Computed values

## gas-phase formation of Zn(CH$_3$)Cl and CH$_4$ from Zn(CH$_3$)$_2$ and HCl by protonolysis
ωB97X-D3(BJ) results
length of the newly formed Zn–Cl bond in the first product: 2.11 angstrom
first-product Mayer bond order for the newly created Zn–Cl bond: 1.02
first product's Hirshfeld charge on zinc: 0.51 e
length of the new hydrogen–carbon bond in the second reaction product: 1.10 angstrom
Mayer bond order of the new H-C bond in the second product: 1.00

## gaseous ZnCl(OtBu)⁺, doublet, cation of: (tert-butoxo)chlorozinc
ωB97X-D3(BJ) results
Zn–Cl distance: 2.047 angstrom
Zn–O distance: 1.877 angstrom
Cl–Zn–O interatomic angle: 179 °

## gaseous ZnCl(OH)⁻, doublet, anion of: chloro(hydroxo)zinc
ωB97X-D3(BJ) results
Zn–Cl distance: 2.319 angstrom
Zn–O distance: 1.895 angstrom
Cl–Zn–O interatomic angle: 113 °

## gaseous ZnCl(iPr-amd), iPr-amd: N,N'-diisopropylacetamidinato
PBE0-D3(BJ) results
Zn-Cl bond length (central atom to ligand): 2.109 angstrom
shortest Zn-N distance, centre to ligand: 1.991 angstrom
longest Zn–N distance from central atom to ligand: 1.997 angstrom
q$_{IAO}$ of the central Zn: 1.36 e
QTAIM charge on the central Zn: 1.15 e

## reactant-side complex (gas-phase ligand exchange, InCl$_3$ + Zn(C$_2$H$_5$)$_2$ → In(C$_2$H$_5$)Cl$_2$ + Zn(C$_2$H$_5$)Cl), S = 0
ωB97X-D3(BJ) results
Zn-Cl bond distance (bond that forms during the reaction): 3.00 angstrom
Mayer bond order of the new Zn–Cl bond made by the reaction: 0.10

## gaseous ZnCl(OiPr)⁺, doublet, cation of: chloro(isopropoxo)zinc
ωB97X-D3(BJ) results
remark: the ion is at best metastable
Zn–Cl distance: 2.045 angstrom
Zn–O distance: 1.887 angstrom
Cl–Zn–O interatomic angle: 179 °

## gaseous ZnCl2(NHMe2)⁻, doublet, anion of: dichloro(dimethylamine)zinc
ωB97X-D3(BJ) results
distance from the zinc centre to a ligand chlorine atom: 2.338 angstrom
Zn–N distance: 2.258 angstrom
Cl–Zn–Cl interatomic angle: 111 °
smallest chlorine–zinc–nitrogen angle: 90 °
maximum Cl–Zn–N valence angle: 91 °

## gaseous ZnCl2(AsH3)⁻, doublet, anion of: (arsine)dichlorozinc
ωB97X-D3(BJ) results
distance from the zinc centre to a ligand chlorine atom: 2.307 angstrom
Zn–As distance: 2.961 angstrom
smallest arsenic–zinc–chlorine angle: 80 °
maximum As–Zn–Cl valence angle: 81 °
Cl–Zn–Cl interatomic angle: 114 °

## gaseous ZnCl(hfac)⁺, doublet, cation of: chloro(hexafluoroacetylacetonato)zinc
ωB97X-D3(BJ) results
Zn–Cl distance: 2.064 angstrom
distance from the zinc centre to a ligand oxygen atom: 2.044 angstrom
Cl–Zn–O interatomic angle: 137 °
O–Zn–O interatomic angle: 86 °

## gaseous ZnCl2(py)⁺, doublet, cation of: dichloro(pyridine)zinc
ωB97X-D3(BJ) results
distance from the zinc centre to a ligand chlorine atom: 2.208 angstrom
Zn–N distance: 1.926 angstrom
Cl–Zn–Cl interatomic angle: 76 °
smallest chlorine–zinc–nitrogen angle: 142 °
maximum Cl–Zn–N valence angle: 143 °

## gaseous ZnCl(OtBu), name: (tert-butoxo)chlorozinc
ωB97X-D3(BJ) results
Zn–Cl distance: 2.087 angstrom
Zn–O distance: 1.770 angstrom
Cl–Zn–O interatomic angle: 177 °

## homogeneous gas-phase silylation step ZnCl$_2$ + SiHCl$_3$ → Zn(SiCl$_3$)Cl + HCl
ωB97X-D3(BJ) results
length of the first reactant's zinc–chlorine bond undergoing reaction: 2.08 angstrom
Mayer bond index for the Zn-Cl bond that reacts in the first reactant: 1.10
Hirshfeld atomic charge on zinc in reactant 1: 0.56 e
r(H-Si) for the reacting bond of reactant 2: 1.47 angstrom
H–Si Mayer bond order in the second reactant (reacting bond): 0.94